Simulation summary

r2SCAN run on BaLaPt₄ in F4̄3m, #216 finished: ν_H = 0.350, polycrystalline P-wave velocity = 3.711 km s⁻¹, polycrystalline shear wave velocity = 1.780 km s⁻¹, Debye temperature derived from elastic moduli = 217.7 K
PBEsol run on ZrSc3N4 in Pm-3m finished: ν_H = 0.195, polycrystalline P-wave velocity = 9.499 km s⁻¹, polycrystalline shear wave velocity = 5.845 km s⁻¹, Debye temperature derived from elastic moduli = 855.4 K
B3LYP run on cubic perovskite sodium metatantalate finished: ν_H = 0.259, polycrystalline P-wave velocity = 7.372 km s⁻¹, polycrystalline shear wave velocity = 4.206 km s⁻¹, Debye temperature derived from elastic moduli = 599.9 K
r2SCAN run on Y₃SiN in Pm3̄m, #221 finished: ν_H = 0.224, polycrystalline P-wave velocity = 6.220 km s⁻¹, polycrystalline shear wave velocity = 3.709 km s⁻¹, Debye temperature derived from elastic moduli = 445.5 K
r2SCAN run on TiCu₄Cd in F4̄3m, #216, on the lattice of ZrCu4Cd finished: ν_H = 0.282, polycrystalline P-wave velocity = 4.773 km s⁻¹, polycrystalline shear wave velocity = 2.631 km s⁻¹, Debye temperature derived from elastic moduli = 359.8 K
PBEsol run on Hf4BP3 in Pm-3m finished: ν_H = 0.255, polycrystalline P-wave velocity = 5.341 km s⁻¹, polycrystalline shear wave velocity = 3.064 km s⁻¹, Debye temperature derived from elastic moduli = 397.8 K
r2SCAN run on AgPd₄Sn in F4̄3m, #216 finished: ν_H = 0.399, polycrystalline P-wave velocity = 4.057 km s⁻¹, polycrystalline shear wave velocity = 1.662 km s⁻¹, Debye temperature derived from elastic moduli = 216.8 K
PBEsol run on MoZn6 in Fm-3m finished: ν_H = 0.305, polycrystalline P-wave velocity = 4.891 km s⁻¹, polycrystalline shear wave velocity = 2.591 km s⁻¹, Debye temperature derived from elastic moduli = 345.1 K
r2SCAN run on SrCu₄Sn in F4̄3m, #216 finished: ν_H = 0.327, polycrystalline P-wave velocity = 4.143 km s⁻¹, polycrystalline shear wave velocity = 2.099 km s⁻¹, Debye temperature derived from elastic moduli = 274.5 K
r2SCAN run on vacancy-ordered double perovskite Cs2PtBr6 in Fm-3m finished: ν_H = 0.256, polycrystalline P-wave velocity = 2.039 km s⁻¹, polycrystalline shear wave velocity = 1.167 km s⁻¹, Debye temperature derived from elastic moduli = 118.1 K
HSE12+SOC run on MgY in Pm3̄m, #221, on the lattice of MgLa (remark: doubtful) finished: ν_H = 0.166
PBEsol run on LiTiRhSn in F4̄3m, #216, on the lattice of LiZrRhSn finished: ν_H = 0.275, polycrystalline P-wave velocity = 4.771 km s⁻¹, polycrystalline shear wave velocity = 2.659 km s⁻¹, Debye temperature derived from elastic moduli = 347.2 K